{"compound": "Mo₂S₈VW", "space_group": "Imm2", "system": "-1.2% biaxial strain parallel to (010)", "method": "rev-vdW-DF2", "mean atomic volume [Å³/atom]": 17.3}
{"compound": "shandite-type Pb₂Rh₃Se₂", "method": "MACE-MPA-0 (machine-learned potential)", "mean atomic volume [Å³/atom]": 20.6}
{"compound": "AlLi₃SrTe₄", "space_group": "P4̄3m", "system": "-1% biaxial strain parallel to (001)", "method": "DFT-LDA", "electron band mass [m0]": 0.30}
{"compound": "As₂Ga₃P", "space_group": "P6₃mc", "method": "GFN1-xTB (tight binding)", "mean atomic volume [Å³/atom]": 23.5}
{"compound": "Al₂GaH₉", "space_group": "P3̄m1", "method": "DFT (PBE)", "a-axis lattice constant [angstrom]": 4.880, "lattice constant c [angstrom]": 5.978, "calculated density [g/cc]": 1.788, "average nearest-neighbor distance [angstrom]": 1.724}
{"compound": "NiAs-type MoN", "space_group": "P6₃/mmc", "system": "uniaxial [0001] strain of -4.5%, laterally clamped", "method": "DFT (PBE)", "density of states N(E) averaged over approximately EF ± 0.2 eV [states/eV per atom]": 0.442, "mean Fermi velocity ⟨vF⟩ [10⁵ m/s]": 7.102, "E_strained − E_unstrained [meV per atom]": 53.91, "axial stress under uniaxial loading (tensile positive) [GPa]": -39.07}
{"compound": "GaIn₂P₃", "space_group": "P3m1", "method": "PET-OMat-S (machine-learned potential)", "mean atomic volume [Å³/atom]": 24.6}
{"compound": "ClPbSbSn", "space_group": "R3m", "system": "+2% equibiaxial strain in (0001), other strain components zero", "method": "r2SCAN meta-GGA", "E_strained − E_unstrained [meV per atom]": 6.260, "⟨σ∥⟩ (tension positive) [GPa]": 1.600}
{"compound": "AsF₂KPb₂", "space_group": "P6̄m2", "system": "P = 2 GPa", "method": "HSE06@PBE", "calculated band gap [eV]": 0.53}
{"compound": "Ba₃HfO₉Pb₂", "space_group": "P4/mmm", "method": "MACE-MPA-0 (machine-learned potential)", "min. optical phonon freq. at Γ (imag. as negative) [cm-1]": 49.46}
{"compound": "NiPtSn₂Zr₂", "space_group": "R3m", "method": "GW (G₀W₀@PBEsol)", "calculated minimum direct band gap [eV]": 1.298}
{"compound": "MoSeTe", "system": "two-dimensional structure, uniaxial strain εxx = -3%, x ∥ shortest lattice vector", "method": "HSE06@PBE", "remark": "doubtful", "ionisation energy [eV]": 4.86}